Calculated properties

At the PBE level, GaLi₄ (I4/m) shows a density of 1.95 g cm⁻³, an E_compound − E_competing phases of 4 meV/atom, a crystal binding energy relative to isolated atoms of 2.00 eV atom⁻¹ and a Fermi-level density of states of 0.34 per eV per atom.

At the HSE06 level, AlPd₂NaO₆ (P3̄1m) shows a bulk modulus calculated with the HSE06 hybrid functional of 68 GPa, a HSE06 shear modulus G of 33 GPa and a Young's modulus calculated with HSE06 of 86 GPa.